Calculated properties

## TiN(111) capped by a complete NH layer occupying the next N layer's sites, reaction N-H* + TiI4 → N-TiI3* + HI (first ligand exchange), 0.93 nm² surface cell
r²SCAN+rVV10 results
remark: this method missed its lab check on barriers; a higher saddle may lie on the way; crowded by its periodic images; no saddle was found
E_act, measured from the start of the reaction coordinate: 1.10 eV

## diamond(111), with one H on each top C atom, after replacing 13.7 H per nm² by Cl, 0.88 nm² cell
r²SCAN+rVV10 results
remark: from a provisional projection; this coverage is unstable against its neighbours, or a lower structure was missed
ICOHP(Cl-C), mean for added Cl bonded to 1 C: -7.57 eV
ICOBI-derived mean bond order of Cl–C bonds formed by added Cl having 1 C in the first coordination shell: 0.94

## the reaction CH3CH2C(O)CHCCCH* → CH2CH2C(O)CHCCCH* + H* on Ir(100)
rev-vdW-DF2 results
C-H bond length in the transition state (breaking bond): 1.45 angstrom
rigid-slab imaginary frequency at the first-order saddle point, given as a positive number: 882 cm-1
net atomic Bader charges summed over the adsorbate in the transition state: -0.81 e
zero-point energy contribution to the forward activation barrier: -0.12 eV

## gaseous NiCl2(PH3), name: dichloro(phosphine)nickel
binary-encounter-Bethe (BEB) theory on G0W0 levels//ωB97X-D3(BJ) results
remark: not checked against measurements
total EI cross section (70 eV): 14.3 Å²
total EI cross section (100 eV): 14.1 Å²
total EI cross section (200 eV): 11.6 Å²
total EI cross section (500 eV): 7.13 Å²
total EI cross section (1000 eV): 4.43 Å²

## H-covered Si(110) with one adatom bound to each topmost Si, etch step (*Si)(*SiH)SiBr2 + HBr(g) → (*SiH)SiBr3 + *SiH (HBr breaking the Si-Si back bond; once the site has reacted with 1 HBr), 1.25 nm² surface cell
HSE06-D3(BJ)//r²SCAN+rVV10 results
remark: its k-points omit Γ, so the gap may be too wide
calculated thin-slab bandgap (before the etch step, surface states included): 2.43 eV
E_HOMO − E_vac of the slab before reaction: -5.82 eV
slab LUMO energy vs. vacuum before the reaction step: -3.39 eV
calculated Eg of the thin slab at the TS, surface states included: 1.79 eV
calculated energy gap Eg of the thin slab with its surface states after reaction, before product desorption: 2.53 eV

## clean InN(0001)-(2×2) with In adatoms, reaction Zn(C2H5)2(g) → ZnC2H5* + C2H5* (dissociative adsorption; ZnC2H5 goes to the In rest atom and C2H5 to the In adatom) at an adatom and the nearest rest atom (bare In and bare In), 1.30 nm² surface cell
RPBE//r²SCAN+rVV10 results
remark: not checked against measurements; its electronic state is in doubt
product energy referenced to the separated reactants: -0.69 eV

## hydroxylated m-HfO2(-111) with 2.3 terminal and 2.3 bridging OH groups per nm², band of the skeletal bend at Hf bonded to six O (mixed with the In-O stretch of O bonded to two Hf and In; symmetric Hf-O stretch of O bonded to two Hf and In; one mode per cell) at the reacting site after the step O-H* + InMe3 → O-InMe2* + CH4, cell area 1.3 nm²
rev-vdW-DF2 results
remark: such values missed their lab check in r2SCAN+rVV10; the product may have lower forms
harmonic wavenumber: 592 cm-1

## MgO [Fm-3m], Ti on Mg's site next to a vacancy of Mg, charge -2, spin 1, about C2v symmetry, nucleus: O with 4 Mg at 1.98 to 2.06 Å and 1 Ti at 2.09 Å, 2.09 Å from the atom with the most spin, mean of 2 alike
HSE06 results
¹⁷O isotropic hyperfine coupling constant: 2.01 MHz
electron–nuclear dipolar coupling constant T for ¹⁷O (A∥ = A_iso + 2T): -2.27 MHz
quadrupolar coupling constant χ of oxygen-17: 0.95 MHz
electric field gradient asymmetry parameter: 0.57
integrated spin magnetization in the atom's Voronoi volume: 0.034 electrons
s contribution to the site's PAW-sphere spin magnetisation: -0.001 electrons

## Si(OEt)4 adsorbed on bare Cu2O(111), 0.81 intact molecules per nm²
r²SCAN+rVV10 results
remark: not checked against measurements
ΔE_ads (negative means binding): -2.27 eV

## nickel silicide Ni2Si [Pnma], Ca_Si
PBEsol on r²SCAN geometries results
remark: not checked against measurements
defect formation energy of dissolved Ca, chemical potentials fixed by bulk Ca and bulk Si: 2.93 eV

## HfZrO4 [Cmmm], Co on Hf's site, in the growth that favours it most, with chemical potentials relative to the elements of -1.77 eV for Co and -9.21 eV for Hf
r²SCAN with HSE06 band edges results
remark: a lower state may be missing; the host itself is unstable; the chemical potentials are unsure; not checked against measurements
formation energy at the VBM for charge state +3: 1.21 eV

## gas-phase dissociative ionization e⁻ + NbCl4(NEtMe) → NbCl4⁺ + NEtMe + 2 e⁻
PBE0-D3(BJ)//ωB97X-D3(BJ) results
remark: not checked against measurements
thermochemical reaction threshold ΔE(0 K): 10.19 eV

## atomic sulfur incorporated interstitially in tetragonal WSi2 just below its Si-terminated (112) facet, S in its lowest-energy position at 2.15–4.3 Å depth, 1.2 atoms nm⁻²
r²SCAN+rVV10 on rescaled rev-vdW-DF2 geometries results
remark: the same calculation in rev-vdW-DF2 missed its lab check on pure metals; metastable, as a structure with a displaced host atom lies over 1 eV lower
energy change on absorbing S from H2S(g) and releasing H2(g) (negative if energetically favourable): 6.09 eV
energy difference ΔE with respect to S at the surface adsorption site: 7.43 eV

## isolated Pd adatom at the A step of stepped Pt(111) (square microfacet)
r²SCAN+rVV10 results
remark: this method missed its lab check on metal adatoms; the slab's magnetism may be an artefact
energy change on adsorbing a free atom at the step's foot (negative if bound): -4.457 eV

## rhombohedral InGaZnO4 (R3m) with Ta substituting for 11.1% of the Zn (1.4×10²¹ dopants per cm³), layered Ga/Zn ordering, periodically repeated neutral impurities of Cs symmetry, r2SCAN lattice of the pure host crystal, spin-orbit coupling not included
r2SCAN results
remark: not checked against measurements; another form is close in energy, and other methods may prefer it
centroid of the second-lowest majority-spin Ta d band in the conduction band, measured from the valence band maximum: 4.43 eV
bottom of the second-lowest majority-spin Ta d level in the conduction band above the valence band edge: 4.09 eV
E_top of the second-lowest majority-spin Ta d conduction-band level − E_VBM: 4.75 eV
filling fraction of the second-lowest Ta d level in the conduction band for the majority spin: 0.0 %
Ta weight of the second-lowest majority-spin Ta d level in the CB: 52 %

## neutral Si–O bond hydrolysis in Si(OH)2F–OSi(OH)3 (SiO2 cluster model) in water, A-type (associative) path, +1 explicit H2O, neat water
LC-ωPBE-D3(BJ)/SMD//B3LYP-D4 results
remark: this method missed its lab check
ΔG‡(25 °C, largest rise from reactants or any earlier minimum): 76.3 kJ mol⁻¹
log10 of the Eyring rate constant per bond (s⁻¹) in pure water at 25 °C: -0.6